Simulation summary

According to DFT-PBEsol, Mg3CdZnSeTe4 (space group Cm) has a VRH shear modulus G of 14.12 GPa, a Young's modulus E in the Hill approximation of 37.95 GPa, an isotropic Poisson ratio (VRH) of 0.344, a longitudinal sound velocity v_l (polycrystalline) of 3.629 km s⁻¹ and a speed of sound (shear waves, polycrystal) of 1.769 km s⁻¹.
At the WC level, MgNbCo₂ (space group Fm3̄m) shows a volume of 13 Å³/atom.
According to PET-OMat-S (machine-learned potential), Hf4Co (space group Ibam) has a volume of 20 Å³/atom.
At the DFT-PBEsol level, Sr2ZrHfO6 (space group C2/m) (remark: without LO-TO splitting) shows a highest Γ-point phonon frequency of 797 cm-1.
According to optB86b-vdW, LiNbFeSn (space group F4̄3m) (biaxial ε_∥ = +0.5%, (001) plane) has a volume of 15 Å³/atom.
At the r2SCAN+D3(BJ) level, As5P3 (space group P1) (P1 order with 42% unlike pairs) shows a mass density of 4.407 g/cm3, an average nearest-neighbor distance of 2.317 Å, a cell parameter a of 5.750 Å, a unit-cell parameter b of 5.776 Å and a unit-cell parameter c of 5.777 Å.
According to WC, AgAlS₂ (space group P3m1) (uniaxially strained by -1% along [112̄0]) has an elastic strain energy of 0.601 meV atom⁻¹ and a uniaxial stress (tension positive) of -1.079 GPa.
At the LAK level, GaSiO₃ (space group P3̄1m) (remark: doubtful: the cell may not be fully relaxed) shows a directional harmonic mean hole mass ⟨1/m_h*⟩⁻¹ of 0.618 m₀.
According to PET-OMat-S (machine-learned potential), MgLaCu₂Sb₂ (space group P3̄m1) has a bulk modulus B_0 of 69 GPa.
At the DFT-PBEsol level, In2B4AsPSb4 (space group Cm) shows a DOS near E_F (about ±0.4 eV) of 0.285 states/eV per atom.
According to DFT-PBEsol, V₂PdAu (space group P4/mmm) has a Debye temperature from elastic wave velocities of 397.1 K.
According to DFT-r2SCAN, Ti₄FeRh (space group P4/mmm) (uniaxially strained by -1% along [110]) has a mean lateral strain ε_lat of 0.333 %.